First-principles data

| Compound | System | Functional | CQ(¹¹⁵In) [MHz] | Voronoi spin population of the atom [electrons] |
|---|---|---|---|---|
| cubic In₂O₃ | Ga-Al pair (Ga(In)–Al(In)), charge +1, spin 1/2, on the In site with 6 O at a mean 2.18 Å and the In site with 6 O at a mean 2.19 Å, about C1 symmetry, nucleus: In with 6 O at 2.12 to 2.22 Å, 2.22 Å from the atom with the most spin | r²SCAN on HSE06 geometries | -104 | -0.008 |